{"formula": "AtO6Sr3", "sg": "No. 148", "xc": "r2SCAN", "volume [Å³ per atom]": 17}